Simulation summary

Task: estimate the DFT-r2SCAN result for TaW3GeSi7 (space group Cm) (+3% uniaxial strain along [010]).
Answer: lattice constant a 8.527 Å, unit cell dimension b 3.330 Å, length of lattice vector c 12.46 Å, calculated density 9.847 g/cm^3, nearest-neighbor distance averaged over all atoms 2.613 Å and shortest Si nearest-neighbour distance 2.589 Å